* TaN (space group P-6m2), dissolved Co, rich limits set by the pure elements or spontaneous vacancies, ignoring other compounds: optB86b-vdW on r2SCAN geometries (remark: not checked against measurements) equilibrium activation energy for diffusion by the interstitial mechanism, relative to its most stable site (Ta-rich limit) 7.12 eV, equilibrium activation energy for diffusion by the interstitial mechanism, relative to its most stable site (N-rich limit) 9.79 eV
* antipolar o-Hf₀.₅Zr₀.₅O₂ (Pbca) with 6.25% of cation sites occupied by Ga and 6.25% by Ta, no applied stress, one SQS realization with cell contents Hf₁₄Zr₁₄Ga₂Ta₂O₆₄: r2SCAN+rVV10 effective coordination number of Ta 6.7, average first-shell bond length of Ta 2.046 angstrom, effective coordination number of O 3.4, average first-shell bond length of O 2.124 angstrom
* dissociation of adsorbed cyclo[C(CH₂CH₃)(SiH)CHCHCHCH] into cyclo[C(CH₂CH₃)(Si)CHCHCHCH]* and H* on Ni/Si-terminated NiSi(111): harmonic transition-state theory on r2SCAN+rVV10//rev-vdW-DF2 (remark: the same calculation in rev-vdW-DF2 missed its lab check on barriers) lg(k_rev/s⁻¹) at 300 °C, site-normalised, unit coverages 2.4
* reaction Ti(N(CH3)2)4(g) + Al(C2H5)3(g) → TiAl(s) + 2 HN(CH3)2(g) + 2 CH3NCH2(g) + 3 C2H4(g) + 3/2 H2(g): r2SCAN+rVV10//rev-vdW-DF2 (remark: this method missed its lab check, putting depositions too far uphill) ΔE_rxn (electronic) 6.58 eV, Gibbs free energy of reaction at 200 °C and 1 bar partial pressure of each gas 1.77 eV, Gibbs free energy of reaction at 300 °C and 1 bar partial pressure of each gas 0.89 eV, Gibbs free energy of reaction at 400 °C and 1 bar partial pressure of each gas 0.02 eV
* vacuum-separated ZrO₂ (111) slab containing 5 cation layers and constructed from the monoclinic structure (space group P21/c), 49 Å² surface cell, 3 H₂O added to each of the top and bottom faces: r2SCAN+rVV10 (remark: not checked against measurements) average metal–OH bond length of surface μ_2-OH 2.15 angstrom, mean Bader charge of surface μ_2-OH -0.69 e, average bond length d_avg between surface H₂O and its 1 coordinating cation 2.35 angstrom, avg. H₂O Bader charge (at the surface, bound to 1 cation) 0.01 e
* gas-phase dissociation Zr(OEt)2⁻ → Zr(OEt)⁻ + OEt: ωB97M-V//ωB97X-D3(BJ) (remark: not checked against measurements; a structure keeps a stray imaginary mode) fragmentation energy at 0 K 5.12 eV
* polar orthorhombic (Pca21) HfO₂ with La on 12.5% of the cation sites and W on 6.25% of the cation sites, zero stress, single Hf₂₆La₄W₂O₆₄ SQS, homogeneous polarization switching via the tetragonal phase: r2SCAN+rVV10 (remark: not checked against measurements; the tetragonal structure is distorted; the reversed state isn't stable) energy barrier to the tetragonal phase 23.2 meV per formula unit
* a-Ga₂O₃, Ga atom (neighbours O at 1.89, 1.96, 2.04 and 2.07 Å; H at 1.52 Å; nearest metal Ga at 2.86 Å; 1.52 Å from the defect) at interstitial H (charge -1; as H on metal; nearest metals Ga at 1.5 Å, Ga at 2.9 Å, Ga at 2.9 Å, Ga at 3.0 Å and Ga at 3.3 Å): LAK ΔSCF on r2SCAN geometries (remark: not checked against measurements; a learned potential made the glass; usually not the lowest form at this charge; without the cell's charged background, about 0.2 eV higher per unit of positive charge) gallium 2p core-level binding energy minus its mean value in the film without defects -0.81 eV
* gas-phase dissociation B(SiMe3)Cl2 → B(SiMe3)Cl + Cl: B2GP-PLYP-D3(BJ)//ωB97X-D3(BJ) (remark: not checked against measurements) dissociation energy at 0 K 5.04 eV
* the intermediate in the aqueous cleavage of the Si-N bond of Si(NH2)3-N(SiH3)2 (a cluster model of silicon nitride) by NH2O⁻, 3 further explicit waters, etchant at 1 mol/L, associative path; at this point: adduct: B3LYP-D4/C-PCM Si–N(leaving group) distance 1.791 angstrom, Si–O distance to the incoming group 1.903 angstrom, angle between the newly bound group and the leaving group at the reaction center 89 degrees
* N on O's site in amorphous In-Ga-Zn oxide (In:Ga:Zn = 1:2:1), at an O site originally bonded to Ga at 1.84 Å, Zn at 1.92 Å, In at 2.10 Å, Fermi level at the conduction band minimum, against ½N2 and ½O2: HSE06 hybrid DFT (remark: a learned potential made the glass; not checked against measurements, and a related check on crystals missed; a single hole may be bound too weakly; one site in one model) formation energy in charge state 0 4.45 eV
* orthorhombic CaGe (space group Cmcm), r2SCAN cell and atomic positions, with b > a > c: HSE06 hybrid DFT ballistic conductance per unit area across the (111) plane 0.271 ×10¹⁵ S/m²